We ran MACE-MPA-0+D3(BJ) (machine-learned potential) on 1T-HfSe2 (space group P-3m1) (-1.5% biaxial strain in the (0001) plane) and found that its frequency of the lowest Γ-point optical mode (negative values denote imaginary frequencies) is 127.7 cm^-1.
When B20 CoGe (space group P213) (at 10 GPa) is calculated with SevenNet-0 (machine-learned potential), the frequency of the lowest Γ-point optical mode (negative values denote imaginary frequencies) is 114.6 cm^-1.
When MgH4O2Cl2 (space group C2/m) is calculated with PBE, the frequency of the lowest Γ-point optical mode (negative values denote imaginary frequencies) is 56.27 cm^-1, the mean high-frequency relative permittivity is 2.458 and the zero-frequency electronic refractive index (directional average) is 1.568.
We ran EAM (force field) on L10 NiFe (space group P4/mmm) (+1.6% uniaxial strain along [001]) and found that its frequency of the lowest Γ-point optical mode (negative values denote imaginary frequencies) is 192.2 cm^-1.